{"formula": "orthorhombic Mo2C", "sg": "Pbcn, no. 60", "case": "B bound to the C vacancy", "xc": "r2SCAN", "remark": "not checked against measurements", "log₁₀(N_vac/N_host) for a trapped B fraction of 0.5 at T = 100 °C": -24.0, "log₁₀(N_vac/N_host) for a trapped B fraction of 0.5 at T = 400 °C": -13.5, "log₁₀(N_vac/N_host) for a trapped B fraction of 0.5 at T = 800 °C": -8.6}
{"formula": "tetragonal Ti2N", "sg": "P42/mnm, no. 136", "case": "B bound to the N vacancy", "xc": "r2SCAN", "remark": "not checked against measurements", "log₁₀(N_vac/N_host) for a trapped B fraction of 0.5 at T = 100 °C": -26.0, "log₁₀(N_vac/N_host) for a trapped B fraction of 0.5 at T = 400 °C": -14.1, "log₁₀(N_vac/N_host) for a trapped B fraction of 0.5 at T = 800 °C": -8.6}